First-principles data

| formula | case | theory | remark | IR band intensity per simulation cell (electric field along the surface normal) [km/mol] |
|---|---|---|---|---|
| low-cristobalite SiO2(101) (single-silanol coverage: 4.9 nm⁻²) | band of the bend of OH bonded to Si (mixed with the Si-O stretch of OH bonded to Si; one mode per cell) at the reacting site after the step O-H* + Hf(MeCp)2Me(OMe) → O-Hf(MeCp)2Me* + MeOH, 1.6 nm² supercell | DFT-PBEsol | not checked against measurements; the product may have lower forms | 44 |